Calculated properties

Compound  Symmetry  Theory  Electron mean free path λ at room temperature (r2SCAN) [nm]
intermetallic Ru2VGa  Fm-3m  phonons alone in r2SCAN, at 300 K  19.3